First-principles data

La2PTe in R3m, (11-20) surface, 17.0 Å film by hybrid DFT (HSE06) -> work function 2.78 eV
Co2PtPd(110) surface in No. 123, 5.6 Å slab by DFT-PBEsol -> work function 5.07 eV